- LaCuOSe [P4/nmm], Ti substituting for La, 1 in 8: RPBE net μ_spin per cell 1 μB, maximum local spin moment 0.845 μB